Computed values

1. Mg₂C₃ (dimagnesium tricarbide) in C2/m, no. 12, (100) slab, film thickness 4.7 Å: DFT-LDA ionization energy 4.60 eV